With r2SCAN ΔSCF on r2SCAN+rVV10 geometries, we obtain for a surface Ir atom (bonded to H and 9 Ir, and to C of the adsorbate; level with the adsorbate-free surface's top heavy atom) beside intact adsorbed RuCp2 on adsorbate-free Ir(111) (coverage 0.98 per nm²) (remark: its lab check passed, but had no case like this; partly dissociated, with a bond stretched by over 18%; at best metastable, as a reacted form is lower) an E_B(Ir 4f7/2) (E_F = 0, calibrated to one experimental line) of 60.53 eV, an Ir 4f7/2 chemical shift referenced to the substrate's own Ir 4f7/2 line of -0.28 eV, an Ir 4f7/2 XPS shift due to initial-state effects, measured from the substrate's own peak of -0.30 eV and an Ir 4f7/2 XPS shift due to final-state effects, measured from the substrate's own peak of 0.02 eV.